Calculated properties

At the r2SCAN+rVV10 with PBEsol's Born charges and ε∞ level, Be-alloyed rock-salt MgO containing 4 Be in place of Mg per 16 formula units (one quasi-random cell, (001) film clamped to the lattice of NbN, space group P1, pseudocubic axes a ≤ b, single domain at 0 K and fixed strain) (remark: not checked against measurements; the rock-salt cell is far from its ideal form; r2SCAN+rVV10 missed a lab check of how strain shifts anatase's soft mode; r2SCAN+rVV10 misses the rise in permittivity seen in real (Be,Mg)O films) shows a through-thickness polarization induced by a 1 MV/cm field (polarity with the stronger response) of 0.76 μC/cm² and a volumetric energy storage density (ESD) at 1 MV/cm across the film thickness in the softer bias polarity of 0.39 J/cm³. According to PBEsol, TiO2 in the rutile structure with Al on 2 of the Ti sites and 1 O site left vacant in 8 formula units (lowest arrangement found, (110) film strained 50% of the way to the lattice of MoO2, space group Cm, the ideal rutile cell's axes a ≤ b, single domain at 0 K and fixed strain) (remark: the same calculation in r2SCAN+rVV10 missed its lab check; the cell is polar, so this may be a frozen ferroelectric's response; r2SCAN+rVV10 missed a lab check of how strain shifts anatase's soft mode; undoped rutile TiO2 comes out much too soft) has a through-thickness polarization induced by a 1 MV/cm field (polarity with the stronger response) of 3.35 μC/cm² and a volumetric energy storage density (ESD) at 1 MV/cm across the film thickness in the softer bias polarity of 1.77 J/cm³. At the PBEsol level, rutile TiO2 with 2 Al for Ti and 1 O vacancy in 8 formula units (lowest arrangement found, (110) film strained 50% of the way to the lattice of RuO2, space group Cm, the ideal rutile cell's axes a ≤ b, single domain at 0 K and fixed strain) (remark: the same calculation in r2SCAN+rVV10 missed its lab check; the cell is polar, so this may be a frozen ferroelectric's response; r2SCAN+rVV10 missed a lab check of how strain shifts anatase's soft mode; undoped rutile TiO2 comes out much too soft) shows a through-thickness polarization induced by a 1 MV/cm field (polarity with the stronger response) of 2.69 μC/cm² and a volumetric energy storage density (ESD) at 1 MV/cm across the film thickness in the softer bias polarity of 1.37 J/cm³. According to PBEsol, rutile TiO2 with 2 Al for Ti and 1 O vacancy in 8 formula units (lowest arrangement found, (001) film at +1% biaxial strain, space group Cm, the ideal rutile cell's axes a ≤ b, single domain at 0 K and fixed strain) (remark: the same calculation in r2SCAN+rVV10 missed its lab check; r2SCAN+rVV10 missed a lab check of how strain shifts anatase's soft mode; undoped rutile TiO2 comes out much too soft) has a through-thickness polarization induced by a 1 MV/cm field (polarity with the stronger response) of 7.44 μC/cm² and a volumetric energy storage density (ESD) at 1 MV/cm across the film thickness in the softer bias polarity of 3.70 J/cm³. According to PBEsol, perovskite SrTiO3:La,Al (1 La_Sr + 1 Al_Ti per 4 f.u.) (lowest arrangement found, (111) film at 0% biaxial strain, space group P1, pseudocubic axes a ≤ b ≤ c, single domain at 0 K and fixed strain) (remark: the same calculation in r2SCAN+rVV10 missed its lab check; functionals disagree on how polar it is; for one orientation of the dopants; seems to include a switch that may be irreversible; the cell is polar, so this may be a frozen ferroelectric's response; r2SCAN+rVV10 missed a lab check of how strain shifts anatase's soft mode; omits the quantum motion that keeps real SrTiO3 non-polar) has a through-thickness polarization induced by a 1 MV/cm field (polarity with the stronger response) of 15.05 μC/cm² and a volumetric energy storage density (ESD) at 1 MV/cm across the film thickness in the softer bias polarity of 5.51 J/cm³. According to LDA, perovskite SrTiO3 with 1 Sr replaced by Ba in a supercell of 4 formula units ((001) film clamped to the lattice of LaNiO3, space group Cmm2, pseudocubic axes a ≤ b, single domain at 0 K and fixed strain) (remark: the same calculation in r2SCAN+rVV10 missed its lab check; for one orientation of the dopants; the cell is polar, so this may be a frozen ferroelectric's response; r2SCAN+rVV10 missed a lab check of how strain shifts anatase's soft mode; omits the quantum motion that keeps real SrTiO3 non-polar) has a through-thickness polarization induced by a 1 MV/cm field (polarity with the stronger response) of 3.34 μC/cm² and a volumetric energy storage density (ESD) at 1 MV/cm across the film thickness in the softer bias polarity of 1.69 J/cm³. According to r2SCAN+rVV10 with PBEsol's Born charges and ε∞, rutile TiO2 with 1 Ti replaced by Sn in a supercell of 8 formula units ((110) film clamped to the lattice of IrO2, space group P1, the ideal rutile cell's axes a ≤ b, single domain at 0 K and fixed strain) (remark: this method missed its lab check; seems to include a switch that may be irreversible; the cell is polar, so this may be a frozen ferroelectric's response; r2SCAN+rVV10 missed a lab check of how strain shifts anatase's soft mode; undoped rutile TiO2 comes out much too soft) has a through-thickness polarization induced by a 1 MV/cm field (polarity with the stronger response) of 31.35 μC/cm² and a volumetric energy storage density (ESD) at 1 MV/cm across the film thickness in the softer bias polarity of 11.15 J/cm³. According to LDA, perovskite BaTiO3 ((001) film clamped to the lattice of SrRuO3, space group P4mm, pseudocubic axes a ≤ b, single domain at 0 K and fixed strain) (remark: the same calculation in r2SCAN+rVV10 missed its lab check; the cell is polar, so this may be a frozen ferroelectric's response; r2SCAN+rVV10 missed a lab check of how strain shifts anatase's soft mode) has a through-thickness polarization induced by a 1 MV/cm field (polarity with the stronger response) of 2.30 μC/cm² and a volumetric energy storage density (ESD) at 1 MV/cm across the film thickness in the softer bias polarity of 1.16 J/cm³. At the PBEsol level, the perovskite modification of SrTiO3 ((110) thin film, 0% in-plane biaxial strain, R3c, pseudocubic setting with a ≤ b, single domain, clamped cell, 0 K) (remark: the same calculation in r2SCAN+rVV10 missed its lab check; functionals disagree on how polar it is; seems to include a switch that may be irreversible; the cell is polar, so this may be a frozen ferroelectric's response; its symmetry isn't settled; r2SCAN+rVV10 missed a lab check of how strain shifts anatase's soft mode; omits the quantum motion that keeps real SrTiO3 non-polar) shows a through-thickness polarization induced by a 1 MV/cm field (polarity with the stronger response) of 44.64 μC/cm² and a volumetric energy storage density (ESD) at 1 MV/cm across the film thickness in the softer bias polarity of 4.01 J/cm³. At the LDA level, rutile TiO2 with 1 Al for Ti and 1 interstitial H in 8 formula units (lowest arrangement found, (001) film at 0% biaxial strain, space group P1, the ideal rutile cell's axes a ≤ b, single domain at 0 K and fixed strain) (remark: the same calculation in r2SCAN+rVV10 missed its lab check; r2SCAN+rVV10 missed a lab check of how strain shifts anatase's soft mode; undoped rutile TiO2 comes out much too soft) shows a through-thickness polarization induced by a 1 MV/cm field (polarity with the stronger response) of 10.25 μC/cm² and a volumetric energy storage density (ESD) at 1 MV/cm across the film thickness in the softer bias polarity of 4.97 J/cm³. At the PBEsol level, TiO2 (rutile) ((101) film strained 25% of the way to the lattice of WO2, space group P1, the ideal rutile cell's axes, single domain at 0 K and fixed strain) (remark: the same calculation in r2SCAN+rVV10 missed its lab check; its symmetry isn't settled; r2SCAN+rVV10 missed a lab check of how strain shifts anatase's soft mode; undoped rutile TiO2 comes out much too soft) shows a through-thickness polarization induced by a 1 MV/cm field (polarity with the stronger response) of 36.31 μC/cm² and a volumetric energy storage density (ESD) at 1 MV/cm across the film thickness in the softer bias polarity of 12.57 J/cm³. At the r2SCAN+rVV10 with PBEsol's Born charges and ε∞ level, TiO2 in the rutile structure with Ga on 2 of the Ti sites and 1 O site left vacant in 8 formula units (most stable configuration found, (110)-oriented film coherently strained on SnO2, P1 symmetry, axes of the ideal rutile cell with a ≤ b, monodomain, 0 K, fixed strain) (remark: this method missed its lab check; for one orientation of the dopants; the cell is polar, so this may be a frozen ferroelectric's response; r2SCAN+rVV10 missed a lab check of how strain shifts anatase's soft mode; undoped rutile TiO2 comes out much too soft) shows a through-thickness polarization induced by a 1 MV/cm field (polarity with the stronger response) of 2.88 μC/cm² and a volumetric energy storage density (ESD) at 1 MV/cm across the film thickness in the softer bias polarity of 1.43 J/cm³. According to PBEsol, perovskite SrTiO3 with 3 Sr replaced by Ba in a supercell of 4 formula units (lowest arrangement found, (110) film at 0% biaxial strain, space group Pm, pseudocubic axes a ≤ b, single domain at 0 K and fixed strain) (remark: the same calculation in r2SCAN+rVV10 missed its lab check; for one orientation of the dopants; the cell is polar, so this may be a frozen ferroelectric's response; r2SCAN+rVV10 missed a lab check of how strain shifts anatase's soft mode; omits the quantum motion that keeps real SrTiO3 non-polar) has a through-thickness polarization induced by a 1 MV/cm field (polarity with the stronger response) of 6.53 μC/cm² and a volumetric energy storage density (ESD) at 1 MV/cm across the film thickness in the softer bias polarity of 3.58 J/cm³. At the PBEsol level, TiO2 in the rutile structure with Al on 2 of the Ti sites and 1 O site left vacant in 16 formula units (lowest arrangement found, (110) film at -2% biaxial strain, space group Fmm2, the ideal rutile cell's axes a ≤ b, single domain at 0 K and fixed strain) (remark: the same calculation in r2SCAN+rVV10 missed its lab check; the rutile cell can't hold a distortion that may lower it; for one orientation of the dopants; r2SCAN+rVV10 missed a lab check of how strain shifts anatase's soft mode; undoped rutile TiO2 comes out much too soft) shows a through-thickness polarization induced by a 1 MV/cm field (polarity with the stronger response) of 3.65 μC/cm² and a volumetric energy storage density (ESD) at 1 MV/cm across the film thickness in the softer bias polarity of 1.92 J/cm³. According to LDA, perovskite BaTiO3 ((111) film at 0% biaxial strain, space group R3m, pseudocubic axes a ≤ b ≤ c, single domain at 0 K and fixed strain) (remark: the same calculation in r2SCAN+rVV10 missed its lab check; functionals give different space groups; seems to include a switch that may be irreversible; the cell is polar, so this may be a frozen ferroelectric's response; r2SCAN+rVV10 missed a lab check of how strain shifts anatase's soft mode) has a through-thickness polarization induced by a 1 MV/cm field (polarity with the stronger response) of 24.11 μC/cm² and a volumetric energy storage density (ESD) at 1 MV/cm across the film thickness in the softer bias polarity of 2.73 J/cm³. According to LDA, TiO2 in the rutile structure with Ga on 2 of the Ti sites and 1 O site left vacant in 8 formula units ((001) film, biaxial strain η = 0%, minimum-energy configuration among those sampled, Cm space group, ideal rutile coordinates with a ≤ b, single domain, strain-clamped, at 0 K) (remark: the same calculation in r2SCAN+rVV10 missed its lab check; functionals disagree on whether it's polar; r2SCAN+rVV10 missed a lab check of how strain shifts anatase's soft mode; undoped rutile TiO2 comes out much too soft) has a through-thickness polarization induced by a 1 MV/cm field (polarity with the stronger response) of 4.60 μC/cm² and a volumetric energy storage density (ESD) at 1 MV/cm across the film thickness in the softer bias polarity of 2.29 J/cm³. According to PBEsol, perovskite SrTiO3:La,Al (1 La_Sr + 1 Al_Ti per 4 f.u.) (lowest arrangement found, (111) film clamped to the lattice of SrRuO3, space group P1, pseudocubic axes a ≤ b ≤ c, single domain at 0 K and fixed strain) (remark: the same calculation in r2SCAN+rVV10 missed its lab check; functionals disagree on how polar it is; for one orientation of the dopants; seems to include a switch that may be irreversible; the cell is polar, so this may be a frozen ferroelectric's response; r2SCAN+rVV10 missed a lab check of how strain shifts anatase's soft mode; omits the quantum motion that keeps real SrTiO3 non-polar) has a through-thickness polarization induced by a 1 MV/cm field (polarity with the stronger response) of 15.95 μC/cm² and a volumetric energy storage density (ESD) at 1 MV/cm across the film thickness in the softer bias polarity of 6.91 J/cm³. According to PBEsol, TiO2 in the rutile structure with Sc on 2 of the Ti sites and 1 O site left vacant in 8 formula units (min-energy config. found, (110) film, -2% biaxial strain, SG Imm2, ideal rutile axes, a ≤ b, monodomain, 0 K, const. strain) (remark: the same calculation in r2SCAN+rVV10 missed its lab check; for one orientation of the dopants; r2SCAN+rVV10 missed a lab check of how strain shifts anatase's soft mode; undoped rutile TiO2 comes out much too soft) has a through-thickness polarization induced by a 1 MV/cm field (polarity with the stronger response) of 1.49 μC/cm² and a volumetric energy storage density (ESD) at 1 MV/cm across the film thickness in the softer bias polarity of 0.74 J/cm³. According to r2SCAN+rVV10 with PBEsol's Born charges and ε∞, the perovskite modification of KTaO3 ((001) thin film, -3% in-plane biaxial strain, P4mm, pseudocubic setting with a ≤ b, single domain, clamped cell, 0 K) (remark: this method missed its lab check; functionals give different space groups; r2SCAN+rVV10 missed a lab check of how strain shifts anatase's soft mode; the soft mode is very sensitive to the pseudopotentials) has a through-thickness polarization induced by a 1 MV/cm field (polarity with the stronger response) of 1.39 μC/cm² and a volumetric energy storage density (ESD) at 1 MV/cm across the film thickness in the softer bias polarity of 0.71 J/cm³. According to LDA, TiO2 (rutile) ((111) film at +3% biaxial strain, space group Cc, the ideal rutile cell's axes a ≤ b, single domain at 0 K and fixed strain) (remark: the same calculation in r2SCAN+rVV10 missed its lab check; functionals disagree on how polar it is; the cell is polar, so this may be a frozen ferroelectric's response; r2SCAN+rVV10 missed a lab check of how strain shifts anatase's soft mode; undoped rutile TiO2 comes out much too soft) has a through-thickness polarization induced by a 1 MV/cm field (polarity with the stronger response) of 20.51 μC/cm² and a volumetric energy storage density (ESD) at 1 MV/cm across the film thickness in the softer bias polarity of 9.00 J/cm³. At the r2SCAN+rVV10 with PBEsol's Born charges and ε∞ level, rutile TiO2 with 1 Ti replaced by Sn in a supercell of 8 formula units (P1 structure, (101) film constrained to the SnO2 lattice, directions refer to the ideal rutile cell, single-domain response at fixed strain and 0 K) (remark: this method missed its lab check; for one orientation of the dopants; the cell is polar, so this may be a frozen ferroelectric's response; r2SCAN+rVV10 missed a lab check of how strain shifts anatase's soft mode; undoped rutile TiO2 comes out much too soft) shows a through-thickness polarization induced by a 1 MV/cm field (polarity with the stronger response) of 10.05 μC/cm² and a volumetric energy storage density (ESD) at 1 MV/cm across the film thickness in the softer bias polarity of 4.97 J/cm³. At the LDA level, perovskite SrTiO3 with 1 Sr replaced by Ba in a supercell of 4 formula units ((110) film at -2% biaxial strain, space group Pmm2, pseudocubic axes a ≤ b, single domain at 0 K and fixed strain) (remark: the same calculation in r2SCAN+rVV10 missed its lab check; functionals disagree on how polar it is; for one orientation of the dopants; seems to include a switch that may be irreversible; the cell is polar, so this may be a frozen ferroelectric's response; r2SCAN+rVV10 missed a lab check of how strain shifts anatase's soft mode; omits the quantum motion that keeps real SrTiO3 non-polar) shows a through-thickness polarization induced by a 1 MV/cm field (polarity with the stronger response) of 34.21 μC/cm² and a volumetric energy storage density (ESD) at 1 MV/cm across the film thickness in the softer bias polarity of 7.22 J/cm³. According to r2SCAN+rVV10 with PBEsol's Born charges and ε∞, rutile TiO2 with 1 Ti replaced by Sn in a supercell of 8 formula units (P1 structure, (101) film constrained to the MoO2 lattice, directions refer to the ideal rutile cell, single-domain response at fixed strain and 0 K) (remark: this method missed its lab check; for one orientation of the dopants; the cell is polar, so this may be a frozen ferroelectric's response; r2SCAN+rVV10 missed a lab check of how strain shifts anatase's soft mode; undoped rutile TiO2 comes out much too soft) has a through-thickness polarization induced by a 1 MV/cm field (polarity with the stronger response) of 10.79 μC/cm² and a volumetric energy storage density (ESD) at 1 MV/cm across the film thickness in the softer bias polarity of 5.42 J/cm³. At the LDA level, rutile TiO2 with 1 Ti replaced by Si in a supercell of 8 formula units (P1 structure, (101) film constrained to the SnO2 lattice, directions refer to the ideal rutile cell, single-domain response at fixed strain and 0 K) (remark: the same calculation in r2SCAN+rVV10 missed its lab check; the cell is polar, so this may be a frozen ferroelectric's response; r2SCAN+rVV10 missed a lab check of how strain shifts anatase's soft mode; undoped rutile TiO2 comes out much too soft) shows a through-thickness polarization induced by a 1 MV/cm field (polarity with the stronger response) of 4.86 μC/cm² and a volumetric energy storage density (ESD) at 1 MV/cm across the film thickness in the softer bias polarity of 2.41 J/cm³. At the r2SCAN+rVV10 with PBEsol's Born charges and ε∞ level, rock-salt MgO with 4 Be for Mg in 16 formula units (one quasi-random cell, (001) film clamped to the lattice of VN, space group P1, pseudocubic axes a ≤ b, single domain at 0 K and fixed strain) (remark: not checked against measurements; r2SCAN+rVV10 missed a lab check of how strain shifts anatase's soft mode; r2SCAN+rVV10 misses the rise in permittivity seen in real (Be,Mg)O films) shows a through-thickness polarization induced by a 1 MV/cm field (polarity with the stronger response) of 0.91 μC/cm² and a volumetric energy storage density (ESD) at 1 MV/cm across the film thickness in the softer bias polarity of 0.46 J/cm³. According to LDA, rutile TiO2 with 2 Sc for Ti and 1 O vacancy in 8 formula units (lowest arrangement found, (110) film clamped to the lattice of RuO2, space group Imm2, the ideal rutile cell's axes a ≤ b, single domain at 0 K and fixed strain) (remark: the same calculation in r2SCAN+rVV10 missed its lab check; for one orientation of the dopants; r2SCAN+rVV10 missed a lab check of how strain shifts anatase's soft mode; undoped rutile TiO2 comes out much too soft) has a through-thickness polarization induced by a 1 MV/cm field (polarity with the stronger response) of 1.63 μC/cm² and a volumetric energy storage density (ESD) at 1 MV/cm across the film thickness in the softer bias polarity of 0.81 J/cm³.